{"formula": "single Cu adatom on Cr-substituted Ru(0001) (Cr in 1/4 of the top layer)", "xc": "GGA-PBEsol", "remark": "the added element's arrangement is assumed", "distance to the nearest Cr atom (at its lowest site) [Å]": 2.42, "height above the clean surface's outermost atom (at its lowest site) [Å]": 1.83, "Bader charge (at its lowest site) [e]": -0.04, "magnitude of its Hirshfeld spin moment (at its lowest site) [μB]": 0.00}